Simulation summary

We ran r2SCAN on C1 Ca1 Co1 [No. 2] and found that its average QTAIM atomic volume of Ca is 14.4 Å^3, its average QTAIM atomic volume of Co is 17.2 Å^3 and its average QTAIM atomic volume of C is 15.0 Å^3.